Simulation summary

At the MACE-MPA-0 (machine-learned potential) level, HfNi2P2 [I4/mmm] shows a second-order elastic constant C44 of 57.44 GPa, a VRH Poisson's ratio of 0.359, a polycrystalline longitudinal sound velocity of 5.378 km s⁻¹, a transverse elastic wave velocity in the polycrystal of 2.523 km s⁻¹ and a Debye temperature from elastic constants of 360.1 K.